Computed values

1. CuPTe3 [P42/mnm], (001) biaxial strain, ε = -0.75%: DFT-PBEsol volume per atom 26.1 Å³ per atom
2. Mn3Co2PtNi2 [Fmm2]: DFT-HSE06 theoretical energy gap 0.00 eV
3. Re2Nb2S7Te [Pm]: HLE17 hole conductivity effective mass (directional harmonic mean) 1.704 mₑ
4. W3NbSe5Te3 [P3m1], +1.5% axial strain in the [0001] direction: MGGAC (remark: doubtful: the run may have ended in a false, metastable or unconverged electronic or spin state) electronic DOS in a window of about ±0.4 eV centered on the Fermi energy 0.236 states/eV per atom
5. copper cobalt selenide (Cu2CoSe3) [Pmmn]: DFT-r2SCAN formation energy from the elements -0.11 eV atom⁻¹
6. MnLi2SiSe4 [I-42m], (001) biaxial strain, ε = +2.25%: DFT-HSE06 εzz (z normal to the (001) plane) -2.744 %
7. Hf2NiCu3AlGa [P3m1], at 7.5 GPa: DFT (LDA) electronic DOS in a window of about ±0.4 eV centered on the Fermi energy 0.415 states/eV per atom
8. HgCd5Se4Te2 [P3m1]: DFT-r2SCAN wavenumber of the lowest-lying optical phonon at the Brillouin zone centre (negative if imaginary) 17.82 1/cm
9. cadmium calcium oxide (Cd3CaO4) [Cmmm], at the lattice parameters of Sr3CaO4: DFT-PBEsol theoretical energy gap 0.00 eV
10. magnesium tungsten nitride (MgWN2) [P63/mmc], (0001) biaxial strain, ε = +2%: DFT-r2SCAN (remark: doubtful: two programs disagree under PBEsol) electron effective mass 0.45 mₑ
11. lutetium iron oxide (Lu3FeO6) [Cmc21], at the lattice parameters of La3FeO6: DFT-HSE06 magnetization M 0.50 μ_B/atom
12. gold copper iron oxide (AuCuFe2O4) [P-6m2], at the lattice parameters of AgCuFe2O4: DFT-PBEsol magnetization M 0.26 μ_B/atom
13. intermetallic VMo8 [I4/mmm]: DFT (LDA) electronic DOS in a window of about ±0.2 eV centered on the Fermi energy 0.556 states/eV per atom
14. intermetallic Hf6SnBi2 [P-62c]: DFT-r2SCAN electronic DOS in a window of about ±0.4 eV centered on the Fermi energy 0.579 states/eV per atom
15. intermetallic Co4ZnGa3 [P4/mmm]: DFT-PBEsol formation energy from the elements -0.28 eV atom⁻¹
16. Fe2NiZnP [P4/mmm]: PET-OMat-S (machine-learned potential) (remark: not the ground state; without LO-TO splitting) highest-frequency Γ mode without LO–TO splitting 566 1/cm